With HSE06, we obtain for the C_O-La_Hf associate in HfZrO4 (Pc, #7) (polar orthorhombic phase, Hf and Zr in alternate (001) planes, charge 0, spin 1/2, on the O site with 2 Hf and 2 Zr at a mean 2.19 Å, about C1 symmetry, nucleus: Zr with 7 O at 2.00 to 2.58 Å and 1 C at 2.15 Å, 2.15 Å from the atom with the most spin) (remark: this charge is never the stable one; the isotropic part lacks core polarization) a ⁹¹Zr anisotropic hyperfine coupling constant b (A∥ = a + 2b) of -1.31 MHz. With HISS, we obtain for near-interface nitrogen vacancy in a-Al2O3/a-Si3N4 (5.2 Å into the amorphous Si3N4 from interface 2, at a site bonded to 3 Si) (remark: one site in one model; not converged with the cell's size; the same calculation in HSE06 missed its lab check) a (-1/-3) charge transition level above the VBM of amorphous Si3N4 of 3.27 eV. With LAK on r2SCAN geometries, we obtain for an O atom (bonded to 2 In and 1 Ga; 2.66 Å from the defect) at an O vacancy (charge +2; the missing O was bonded to 2 In, 1 Ga and 1 Zn; nearest metals Ga at 2.1 Å, In at 2.3 Å, Zn at 2.6 Å, In at 3.1 Å and Zn at 3.3 Å) in amorphous indium gallium zinc oxide with an atomic ratio of In:Ga:Zn = 1:2:1 (remark: such values missed their lab check; a learned potential made the glass) a ¹⁷O quadrupole coupling constant (C_Q) of 4.13 MHz. With B2GP-PLYP-D3(BJ)//ωB97X-D3(BJ), we obtain for the gas-phase electron-impact dissociative ionization ZrCl3(NiPr2) + e⁻ → NiPr2⁺ (rearranged) + ZrCl3 + 2e⁻ (remark: not checked against measurements) a thermodynamic threshold energy at 0 K of 8.75 eV. With r2SCAN, we obtain for an O atom (bonded to 1 In and 3 Zn; 3.92 Å from the defect) at interstitial H (charge -1; as a hydroxyl; nearest metals Zn at 2.3 Å, In at 2.4 Å, Zn at 2.5 Å, Zn at 2.6 Å and In at 3.1 Å) in amorphous oxide of In and Zn in the atomic ratio 1:2 (remark: not checked against measurements; a learned potential made the glass; it may ionize in a larger cell; metals trap two of the electrons, and in HSE06 such forms are almost never as stable as charge +1; includes a lasting rearrangement of the glass; without the cell's charged background, about 0.2 eV higher per unit of positive charge; with the core hole its sign may differ) an initial-state O 1s core-level shift (CLS) from the mean O binding energy in the defect-free film of 0.21 eV and an O 1s binding energy shift in the initial-state approximation, relative to the same atom without the defect of 0.11 eV. With RPBE ΔSCF on r2SCAN+rVV10 geometries, we obtain for a C atom (in C5H2F5O2; bonded to 2 C and O; one of 2 alike) of reacted hexafluoroacetylacetone (enol) (split into C5H2F5O2 (on Ti) and F (on Ti)) on bare TiN(100) (coverage 0.86 per nm²) (remark: not checked against measurements; other products may be lower) a core-level C 1s binding-energy shift (relative to C bonded to O and 2 C in gaseous Hhfac, a mean over 2 such atoms, after adding the adsorbate-free surface's work function) of -4.56 eV. Calculations on randomly placed interstitial O atoms in RhSi (Pnma) (12.0 per 100 lattice sites, atoms at rest, averaged over directions) with PBEsol + Kubo-Greenwood (remark: not checked against measurements; the true value may be far higher, owing to localization; the host has few or slow carriers, so it may be off severalfold; a cell changed shape, which a film might not allow) yield a residual resistivity ρ_0 of 303 μΩ·cm and a ρ_res/c (c = defect concentration) of 25 μΩ cm per % of sites. Calculations on an O atom (bonded to 3 Ga and 1 Zn; 3.31 Å from the defect) at an O vacancy (charge +2; the missing O was bonded to 2 Ga and 1 Zn; nearest metals Ga at 1.9 Å, Ga at 2.2 Å, Zn at 2.5 Å, Ga at 3.4 Å and Ga at 3.5 Å) in amorphous oxide of Ga and Zn in the atomic ratio 2:1 with LAK on r2SCAN geometries (remark: such values missed their lab check; a learned potential made the glass) yield a ¹⁷O quadrupole coupling constant (C_Q) of 2.22 MHz.